First-principles data

RPBE on rescaled r²SCAN geometries predicts that the H-H pair (interstitial H) in Mo (space group Im-3m) (108-site supercell) (remark: not checked against measurements) has an E$_{bind}$ for the most energetically favourable geometry found (positive if bound) of 0.029 eV.